Simulation summary

| compound | space group | system | method | result | experiment |
|---|---|---|---|---|---|
| strontium ruthenium platinum germanide Sr2RuPt3Ge4 | P-4m2, #115 | platinum-site gold (4-fold site), 1 out of 9 | r²SCAN+rVV10 | density of states within about 0.4 eV of the Fermi level 0.407 states/eV per atom | - |
| YAlO3 | Pnma | - | PBEsol | energy of formation -3.5 eV per atom | formation enthalpy = -3.7589 eV/atom (perovskite, 298 K) |
| ScZr7 | Immm | neutral Zr vacancy (next to 2 Sc and 9 Zr), 24-atom cell, Zr-rich | SevenNet-0 (machine-learned potential) | defect formation energy 0.9 eV | - |
| La5As4Sb | Immm | neutral As vacancy (site 2 of 2), 50-atom cell, from the pure elements | r²SCAN | defect formation energy 3.7 eV | - |